First-principles data

## β-Ga2O3 in C2/m, diffusion of the Hf_Ga-V_Ga complex, path: the lowest for long-range travel along one line, charge -2
r2SCAN results
remark: depends on the cell's size; not checked against measurements
E_m: 2.48 eV
migration volume (positive if pressure raises the barrier): 1.4 Å^3
rate of change of the diffusion barrier with equibiaxial tensile strain in the (001) plane: 129 meV/%
strain sensitivity of the diffusion (migration) barrier, ∂E_m/∂ε, uniaxial stress along [100], tension positive: 106 meV/%

## diffusion of the Al vacancy along the coincidence interface of IrAl(110) with Ta-terminated WC-type TaN(0001), coincidence-site match of 9:16 surface cells, θ = 5.9°, TaN strain -0.4%, -4.2%
r2SCAN results
remark: this method missed its lab check; an idealized interface
energy barrier to migration along [001]: 2.01 eV
energy barrier to migration along [1-10]: 2.01 eV
lowest activation energy for migration along the boundary minus that in the bulk: -0.50 eV
migration barrier in the easiest direction minus the bulk's, plus the segregation energy: 0.47 eV